Simulation summary

formula; case; method; remark; energy relative to 0.687 rock-salt MgO + 0.313 wurtzite BeO [meV per formula unit]
rock-salt-structured MgO with Mg-site Be substitution (5 in 16 f.u.); one SQS supercell, lattice and ions fully relaxed; r²SCAN+rVV10; not checked against measurements; 331.8